DFT results

- silicon-I, zinc at a substitutional site, charge 0, spin 1, about C3v symmetry, nucleus: Si with 4 Si at 2.34 to 2.36 Å, 3.81 Å from the atom with the most spin, mean of 3 alike: HSE06 hybrid DFT (remark: the ground state is unsure; sensitive to the k-mesh; the isotropic part lacks core polarization) isotropic hyperfine interaction with the ²⁹Si nucleus -2.03 MHz, A_dip(²⁹Si) (A∥ = A_iso + 2A_dip) -1.24 MHz
- 4H-SiC (P63mc), Co on Si's site, 4H polytype, charge -2, spin 3/2, on the hexagonal site of Si, about C3v symmetry, nucleus: Si with 4 C at 1.82 to 1.91 Å, 3.07 Å from the atom with the most spin, mean of 6 alike: r²SCAN on HSE06 geometries (remark: the isotropic part lacks core polarization) isotropic hyperfine interaction with the ²⁹Si nucleus -2.89 MHz, A_dip(²⁹Si) (A∥ = A_iso + 2A_dip) -0.35 MHz
- alpha-quartz silica (P3221), complex formed by an arsenic-for-silicon substitution and a phosphorus-for-silicon substitution, charge +1, spin 1/2, about C1 symmetry, nucleus: Si with 4 O at 1.60 to 1.64 Å, 3.19 Å from the atom with the most spin: PBEsol on HSE06 geometries (remark: this charge is never the stable one; the isotropic part lacks core polarization) isotropic hyperfine interaction with the ²⁹Si nucleus -28.3 MHz, A_dip(²⁹Si) (A∥ = A_iso + 2A_dip) -1.94 MHz
- Si2N2O (Cmc21), N on O's site, charge 0, spin 1/2, about Cs symmetry, nucleus: Si with 1 O at 1.62 Å and 3 N at 1.72 to 1.73 Å, 3.14 Å from the atom with the most spin, mean of 2 alike: HSE06 hybrid DFT (remark: the isotropic part lacks core polarization) isotropic hyperfine interaction with the ²⁹Si nucleus 1.15 MHz, A_dip(²⁹Si) (A∥ = A_iso + 2A_dip) -0.42 MHz